First-principles data

1. (100)-oriented Cs2TiClBr5 surface (I4mm), t_film = 7.5 Å: PBEsol E_surf 0.09 J/m2
2. (100)-oriented Ti2RhSi2 surface (C2/m), t_film = 8.6 Å: vdW-DF2 E_surf 1.57 J/m2
3. (11-20)-oriented TiNb2Ru3 surface (P-3m1), t_film = 8.8 Å: rev-vdW-DF2 (remark: doubtful: it includes the strain energy of another functional's geometry) E_surf 2.28 J/m2
4. (010)-oriented ordered In0.5Ga0.5BAs2 surface (P1), t_film = 3.7 Å: BEEF-vdW (remark: doubtful: it includes the strain energy of another functional's geometry) E_surf 0.41 J/m2
5. In5PAs2Sb2 (Imm2), (100) surface, 4.4 Å film: LDA (remark: doubtful: it includes the strain energy of another functional's geometry) E_surf 0.50 J/m2
6. (110)-oriented RhAuCuZn surface (F-43m), t_film = 10.6 Å: PBEsol E_surf 1.64 J/m2
7. (010)-oriented nickel monosilicide surface (Pmmn), t_film = 9.8 Å: r²SCAN E_surf 1.79 J/m2
8. (001)-oriented TiGe surface (Cmcm), t_film = 5.5 Å: r²SCAN+SOC (remark: doubtful: it includes the strain energy of another functional's geometry) E_surf 1.52 J/m2
9. (10-10)-oriented LaNiAl4Ge2 surface (R-3m), t_film = 5.9 Å: PET-OMat-S (machine-learned potential) E_surf 1.20 J/m2
10. (110)-oriented Ta5W surface (P4/mmm), t_film = 9.2 Å: EAM (force field) E_surf 2.03 J/m2
11. (010)-oriented Sr2PdGe2 surface (C2/m), t_film = 8.8 Å: SevenNet-l3i5 (machine-learned potential) E_surf 0.63 J/m2
12. (101)-oriented FeSn4 surface (P4/mcc), t_film = 6.4 Å: r²SCAN (remark: doubtful: it includes the strain energy of another functional's geometry) E_surf 0.46 J/m2
13. (001)-oriented NaMoF6 surface (Fm-3m), t_film = 8.4 Å: MACE-MPA-0 (machine-learned potential) E_surf 0.13 J/m2
14. (110)-oriented ScHf4Zn5 surface (P4/mmm), t_film = 6.9 Å: HSE06 (remark: doubtful: it includes the strain energy of another functional's geometry) E_surf 1.80 J/m2
15. galena (lead sulphide) (Fm-3m), (110) facet, t_film = 12.5 Å: r²SCAN E_surf 0.33 J/m2
16. BaMnFeAs2 (I-4m2), (100) surface, 5.9 Å film: HSE03 (remark: doubtful: it includes the strain energy of another functional's geometry) E_surf 0.98 J/m2
17. (110)-oriented Y8RuCu2 surface (C2/m), t_film = 9.6 Å: r²SCAN+D3(BJ)-ATM E_surf 1.28 J/m2
18. Y2ScN3 (P-3m1), (11-20) surface, 10.0 Å film: HSE06 E_surf 2.30 J/m2
19. K2CdSnS4 (I-42m), (001) surface, 13.4 Å film: HSE06 E_surf 0.75 J/m2
20. (100)-oriented BaIrRhB2 surface (I-4m2), t_film = 3.9 Å: r²SCAN E_surf 1.52 J/m2
21. (110)-oriented Cs2TlMnCl6 surface (Fm-3m), t_film = 14.9 Å: HSE06 (remark: doubtful: it includes the strain energy of another functional's geometry) E_surf 0.13 J/m2
22. (110)-oriented MgZrN2 surface (I41/amd), t_film = 7.9 Å: r²SCAN+rVV10 E_surf 3.05 J/m2
23. (110)-oriented Fe5Al4Si surface (P4/mmm), t_film = 8.0 Å: BLYP (remark: doubtful: it includes the strain energy of another functional's geometry) E_surf 1.34 J/m2
24. (110)-oriented TaPt surface (P4/mmm), t_film = 9.9 Å: LDA (remark: doubtful: it includes the strain energy of another functional's geometry) E_surf 3.25 J/m2
25. (110)-oriented Mg4RhNi surface (P4/mmm), t_film = 4.4 Å: TM (remark: doubtful: it includes the strain energy of another functional's geometry) E_surf 1.42 J/m2
26. (101)-oriented ThCuPO surface (P4/nmm), t_film = 10.5 Å: SevenNet-l3i5 (machine-learned potential) E_surf 1.13 J/m2
27. (11-20)-oriented VB3 surface (R-3m), t_film = 7.3 Å: PET-MAD-S 1.6 (machine-learned potential) E_surf 3.13 J/m2
28. (001)-oriented IrPTe surface (P213), t_film = 9.0 Å: SG4 (remark: doubtful: it includes the strain energy of another functional's geometry) E_surf 1.35 J/m2
29. (100)-oriented LaPdGa2Si surface (Imm2), t_film = 4.2 Å: r²SCAN E_surf 1.22 J/m2
30. RbLiZnO2 (I-4m2), (100) surface, 3.5 Å film: HSE06 E_surf 0.48 J/m2
31. (100)-oriented Nb2Se surface (C2/m), t_film = 6.9 Å: PBEsol E_surf 1.11 J/m2
32. (11-20)-oriented Co4PtNi surface (P6/mmm), t_film = 6.0 Å: r²SCAN E_surf 2.17 J/m2